Simulation summary

amorphous Al₂O₃ with 7.2 OH groups/nm², surface O atom (bonded to 3 Al; 2.8 Å below the surface's top heavy atom; O-Al 1.74 to 1.84 Å; one of 3 alike) by r2SCAN on r2SCAN+rVV10 geometries (remark: one small patch, and a learned potential made the glass; the surface is metastable, as it has a lower form) → Bader charge of O (ground state) -1.65 e, Bader charge of O (with the core hole, counting its charge) -0.92 e, range of the initial-state O 1s shifts over the like atoms (highest less lowest) 0.30 eV
(101)-oriented α-cristobalite SiO₂ with a single-silanol surface concentration of 4.9 × 10¹⁴ cm⁻², O atom (in C9H24HfN3O3; bonded to 2 O) of the adsorbed product of the step O-Hf(NEtMe)3* + O3 → O-Hf(NEtMe)2(NMeCHMe-OOOH)* (earlier: Hf(NEtMe)4 binds at O-H and loses NEtMe as HNEtMe), surface concentration Γ = 0.61 nm⁻² by r2SCAN on r2SCAN+rVV10 geometries (remark: the product may have lower forms) → Bader charge of O (ground state) -0.07 e
monoclinic HfO2 (P21/c), La on Hf's site, charge -1, atom: O with 2 Hf at 1.97 to 2.07 Å and 1 La at 2.26 Å, 2.3 Å from the defect by r2SCAN → Bader charge of O (ground state) -1.29 e, change in the Bader charge of O (from the perfect crystal) 0.00 e